Calculations on In on a lattice site in hexagonal close-packed Ti with GGA-PBEsol (remark: this method missed its lab check) yield a change in defect formation energy at -1.5% volumetric strain under hydrostatic deformation of 44 meV, a change in defect formation energy at +1.5% volumetric strain under hydrostatic deformation of -42 meV, a change in defect formation energy at -2% biaxial strain in the (001) plane of 20 meV, a change in defect formation energy at +2% biaxial strain in the (001) plane of 8 meV, a formation energy change ΔE_form (uniaxial stress ∥ [100], -1% strain) of 1 meV and a formation energy change ΔE_form (uniaxial stress ∥ [100], +1% strain) of 1 meV.
With r2SCAN+rVV10, we obtain for the reaction AsH2C(CH3)3(g) → AsHC(CH3)3* + H* (dissociative adsorption; AsHC(CH3)3 goes to the Si atom and H to the Ge atom) at the two atoms of one dimer (bare Si and bare Ge) on adsorbate-free Si(001)-(2×1) (2.36 nm² supercell) an As-Si internuclear distance across the new bond in the optimized product structure of 2.38 Å and a H-Ge internuclear distance across the new bond in the optimized product structure of 1.53 Å.
Calculations on the gas-phase fragmentation pathway [HBr]⁺ → [H]⁺ + Br with ωB97M-V//ωB97X-D3(BJ) (remark: not checked against measurements) yield a ΔE_diss(0 K) of 5.61 eV.
With scalar-relativistic PBE0, we obtain for a two-atom system of uncharged Ne and Os in free space (lowest-lying state found, measured from the free-atom dissociation limit) (remark: not checked against measurements) a potential energy of interaction with the atoms 0.6 Å apart of 604.9 eV, a potential energy of interaction with the atoms 0.7 Å apart of 342.8 eV and a potential energy of interaction with the atoms 0.8 Å apart of 205.1 eV.
With r2SCAN + T-matrix and Boltzmann transport, we obtain for a Co substitutional on Si in 4H-SiC (space group No. 186) (4H phase, defect on the Si h site, charge state +1, without free-carrier scattering, orientationally averaged) (remark: this method missed its lab check on dopants that give free carriers; the defect's scattering is probably a little low) a κ_L at room temperature with 1 × 10¹⁷ defects/cm³ of 428 W/(m·K), a k_L (300 K, defect conc. 1e18 cm⁻³) of 421 W/(m·K), a κ_lat(300 K) at a defect concentration of 1×10¹⁹ cm⁻³ of 371 W/(m·K), a lattice thermal conductivity κ_L (300 K, 1e20 defects/cm³) of 234 W/(m·K) and a lattice thermal conductivity κ_L (300 K, 1e21 defects/cm³) of 109 W/(m·K).
Calculations on the reaction O-H* + MoO2Cl2 → O-MoO2Cl* + HCl at a full inhibitor layer of ethanethiol (bound by EtSH + OH* → C2H5S* + H2O; 4.5 per nm²), less one molecule per cell, on amorphous Al2O3 surface with an OH density of 7.2 nm⁻² (surface cell area 1.11 nm²) with ωB97M-V//r2SCAN+rVV10 (remark: not checked against measurements; one patch of a glass that a learned potential made; the slab has a lower form) yield a transition-state energy relative to the separated reactants of -0.45 eV, an activation barrier relative to the adsorbed state of 0.71 eV, a ΔE_r for forming the adsorbed products from the non-interacting reactants of -0.80 eV and a reaction energy including product desorption, relative to the separated reactants of -0.56 eV.
Calculations on an O atom (bonded to 2 Ga and 1 Zn; 3.46 Å from the defect) at an O vacancy holding one H (charge +1; as H on metal; the missing O was bonded to 1 In and 2 Zn; nearest metals Zn at 1.8 Å, In at 2.2 Å, Zn at 2.9 Å, Ga at 3.1 Å and Ga at 3.2 Å) in InGaZnO4 in a low-density amorphous state at 5.24 g/cm³ with r2SCAN meta-GGA (remark: not checked against measurements; a learned potential made the glass; without the cell's charged background, about 0.2 eV higher per unit of positive charge; with the core hole its sign may differ) yield an initial-state contribution to the O 1s binding energy shift from the average over O atoms in the defect-free film of 0.51 eV and an initial-state O 1s core-level binding energy shift relative to the same atom in the defect-free structure of 0.55 eV.
Calculations on a Sn substitutional on Hf paired with an O vacancy in monoclinic HfO2 (O site surrounded by 3 Hf atoms averaging 2.08 Å away, m_tot(q = +1) = 1 μB, m_tot(q = 0) = 0 μB) with DD-r2SCAN (remark: one charge is never the lowest (negative U); such values missed their lab check) yield an energy released on relaxing charge state +1 from the equilibrium geometry of charge state 0 to its own of 1.42 eV, a dimensionless Huang–Rhys coupling constant S for the defect relaxing in charge state +1 from its charge 0 geometry of 54, a ħΩ (charge +1, +1/0 configuration coordinate) of 22 meV, an energy released on relaxing charge state 0 from the equilibrium geometry of charge state +1 to its own of 1.40 eV, a dimensionless Huang–Rhys coupling constant S for the defect relaxing in charge state 0 from its charge +1 geometry of 55 and a ħΩ (charge 0, +1/0 configuration coordinate) of 22 meV.
Calculations on the fcc Ir(111) / 1 atomic plane of hcp Ti(0001) / fcc Ir(111) junction (listed from the bottom up, matched at 16:13:16 surface cells, strained by up to 1.8%, each crystal's close-packed rows turned from the last one's by 14° then 14°, the two leads twinned) with r2SCAN meta-GGA (remark: this method missed its lab check; an idealized interface; a layer is distorted or partly rebuilt) yield a work of adhesion between the Ti and the upper Ir of 5.97 J/m^2.
Calculations on a fully strained (unrelaxed in-plane) epitaxial Os layer on Pd(100) (θ = 3 ML) with r2SCAN+rVV10 (remark: the slab's magnetism may be an artefact) yield a work function of 5.40 eV, a minimum interatomic distance between the first monolayer and substrate Pd of 2.71 Å, an average Bader charge of the first-layer atoms of 0.07 e, a layer-resolved Hirshfeld spin moment per atom of the top layer, absolute value of 0.22 μB and an ε_d − E_F (top layer) of -1.49 eV.
Calculations on the gas-phase reaction CoCp2 + SiH(NH2)3 → CoHCp + Si(NH2)3(cyclo[CHCHCHCHCH]) (second reactant: a molecular model of a hydride on nitride; surface modeled: silicon nitride) with transition-state theory with Eckart tunneling on r2SCAN-D4//ωB97X-D3(BJ) (remark: not checked against measurements; another of the model's groups binds in the highest saddle, which may lie too low; needs a change of spin, so may be far slower) yield a log₁₀ of the high-pressure limiting rate coefficient in cm³ molecule⁻¹ s⁻¹ for the quartet channel at 100 °C of -34.1, a log₁₀ of the high-pressure limiting rate coefficient in cm³ molecule⁻¹ s⁻¹ for the quartet channel at 200 °C of -30.2, a log₁₀ of the high-pressure limiting rate coefficient in cm³ molecule⁻¹ s⁻¹ for the quartet channel at 300 °C of -27.6 and a log₁₀ of the high-pressure limiting rate coefficient in cm³ molecule⁻¹ s⁻¹ for the quartet channel at 400 °C of -25.8.
With r2SCAN-D4/SMD//B3LYP-D4, we obtain for the aqueous cleavage of the Si-O bond of SiF3-OAs(OH)2 (a cluster model of arsenic-doped oxide) by OH⁻ (3 further explicit waters, etchant at 1 mol/L, associative path) (remark: this method missed its lab check) a free energy of adduct intermediate IM3 with respect to the isolated reactants at 25 °C of -37.0 kJ mol⁻¹, a G_rel of the 4th intermediate (adduct, 25 °C, separated reactants as reference) of -19.3 kJ mol⁻¹ and a relative free energy of the product complex (PC) at 25 °C, with the sum of the isolated reactants set to zero of -69.4 kJ mol⁻¹.